{"compound": "Ru2Ge", "space_group": "P-62m", "method": "HSE06", "lowest optical phonon at the zone centre (negative if imaginary) [cm⁻¹]": 65.28}
{"compound": "Ta2TiNb12", "space_group": "I4/m", "system": "-1.5% uniaxial strain along [001]", "method": "r²SCAN", "volume [Å³ per atom]": 17.9}